crystal & space group & theory & bulk modulus [GPa] \\
\hline
Hf7AlN2 & Fm-3m & LDA & 175 \\
La2TaN3O & Immm, No. 71 & HSE06 & 195 \\
Ba2Mg2AsSbF2 & P4mm & PET-MAD-S 1.6 (machine-learned potential) & 45 \\
PbTa2O6 & P4/mmm, No. 123 & MACE-MPA-0 (machine-learned potential) & 194 \\